α-quartz silicon(IV) oxide [P3$_{2}$21], P$_{\mathrm{Si}}$-Sn$_{\mathrm{Si}}$ associate, net spin 1 μB at charge 0 and 0 μB at charge -1, in a metastable form at charge 0 by r²SCAN (remark: this method missed its lab check) => (0/1-) thermodynamic transition level above the valence band edge 4.18 eV, (0/1-) thermodynamic transition level below the conduction band edge 2.43 eV
otherwise unpassivated InN(10$\bar{1}$0) surface, reaction NH3(g) + CH3* → NH2* + CH4(g) (exchange with a surface group; the molecule's H atom bonds to the surface group's C atom, and the rest of the molecule stays on the surface) at a surface In atom, a neighbouring N bears H, 1.61 nm² cell by r2SCAN+rVV10 (remark: not checked against measurements; includes a rearrangement after desorption) => E$_{des}$ of the gaseous product -0.06 eV
Ge [Fd-3m], ordered alloy with Bi on 1 of 16 Ge sites, neutral Ge15Bi cell of symmetry F-43m, in tension along [111], other stresses relaxed by r²SCAN => E$_{strain}$ at tensile strain ε = 11.9% 90.8 meV/atom
Ge diffusion in bulk hcp Ru by GGA-PBEsol (remark: the same calculation in r2SCAN missed its lab check) => E$_{m}$ of the Ge–vacancy complex on Ru sites 2.14 eV
gallium zinc oxide (amorphous, 5 Ga per 1 Zn), Ga atom (bonded to 4 O; 2.39 Å from the defect) at interstitial H (charge -1; as a hydroxyl; nearest metals Ga at 2.4 Å, Zn at 2.5 Å, Zn at 2.5 Å, Ga at 2.6 Å and Ga at 2.7 Å) by HSE06 on r2SCAN geometries (remark: such values missed their lab check; a learned potential made the glass; metals trap two of the electrons; includes a lasting rearrangement of the glass) => ⁷¹Ga QCC (C_Q) 13.5 MHz
indium zinc oxide (amorphous, 5 In per 1 Zn), O atom (neighbours In at 2.08 Å (which has 5 O), In at 2.14 Å (6 O), In at 2.21 Å (6 O), In at 2.30 Å (6 O)), defect-free, quenched sample 5, 1 eV broadening, energy scale calibrated to ZnO's measured peak by LAK with a full core hole on r2SCAN geometries (remark: such values missed their lab check; a learned potential made the glass) => onset energy of the oxygen K-edge NEXAFS spectrum at the 0.25 Mb level 531.95 eV, centroid energy of the O K-edge absorption spectrum between 528 and 548 eV 538.30 eV, O K-edge NEXAFS peak position (1st of 2) 533.8 eV, hν at the 2nd of 2 O K-edge absorption maxima 540.0 eV
clean (110) surface of GaAs, neutral B atom on Ga's site, 1.35 nm² cell by ωB97M-V//r2SCAN+rVV10 (remark: r2SCAN+rVV10 missed its lab check) => total-energy difference E$_{surface}$ layer − E$_{6th}$ layer -0.05 eV, ΔE$_{seg}$(L6→L2), negative for favourable segregation -0.11 eV, E$_{seg}$(6→3), negative = favourable -0.06 eV, segregation energy from the sixth to the fourth atomic layer, negative if favourable -0.02 eV
adsorbed RhCl₂ on RhAl(110) (mixed Al/Rh termination, CH precoverage 7.9 nm⁻²), 1.01 nm² cell by rev-vdW-DF2 (remark: the surface itself rearranges; the search may have missed a lower arrangement of the layer) => smallest bond length between Rh of the adsorbate and Al of the surface 2.42 Å, shortest Rh-Rh bond length at the adsorbate/surface interface 2.75 Å, smallest bond length between Cl of the adsorbate and Al of the surface 2.29 Å, longest rhodium-chlorine bond length in the adsorbate 2.45 Å